Computed values

AlN (Fm-3m, cubic) by r²SCAN => energy relative to the wurtzite structure 168.4 meV/atom
GaN (P4<sub>2</sub>/mnm, tetragonal) by PET-OMat-S (machine-learned potential) => energy relative to the wurtzite structure 48.88 meV/atom
BeS (Fm-3m) by r²SCAN => energy relative to the wurtzite structure 610.7 meV/atom
ZnSe by optB88-vdW => energy relative to the wurtzite structure -3.94 meV/atom
NiAs-type MgSe (P6<sub>3</sub>/mmc, hexagonal) by r²SCAN => energy relative to the wurtzite structure 23.76 meV/atom